Calculations on ZrSi4C3Ge2 (space group Imm2) with LAK (remark: doubtful: it includes the strain energy of another functional's geometry) yield an E_form of 0.18 eV atom⁻¹.